Calculated properties

crystal  space group  system  method  remark  result
GaAsSiTe  P3m1, No. 156  -  HLE16  doubtful  average ε∞ 8.329; directionally averaged long-wavelength refractive index 2.886
PbMg4SeTe4  I4/mmm, No. 139  6 GPa  PBEsol  doubtful: two programs disagree under PBEsol  average ε∞ 12.59; directionally averaged long-wavelength refractive index 3.548
GaAl3P4  P3m1, No. 156  keeping the GaAl3As4 lattice  r2SCAN+D3(BJ)  -  average ε∞ 8.144; directionally averaged long-wavelength refractive index 2.854
Li3PTe4  I-42m, No. 121  -  PBEsol  doubtful: it relaxed to a cell whose proportions differ from the given one's by over 8%  average ε∞ 8.433; directionally averaged long-wavelength refractive index 2.904; frequency of the lowest Γ-point optical mode (negative values denote imaginary frequencies) 10.89 cm-1
Li2CdSiSeSTe2  Cm, No. 8  -  r2SCAN+D3(BJ)  doubtful  average ε∞ 5.786; directionally averaged long-wavelength refractive index 2.405
KRbNa2ZrTe4  P2, No. 3  -  PBEsol  -  average ε∞ 4.359; directionally averaged long-wavelength refractive index 2.088
chalcopyrite-type CuPN2  -  -  LDA+U  -  average ε∞ 6.017; directionally averaged long-wavelength refractive index 2.453; Δn (ne − no) -0.025
CuGaC4P4  P-43m  -  GAM  -  average ε∞ 3.520; directionally averaged long-wavelength refractive index 1.876; Δn (ne − no) 0.000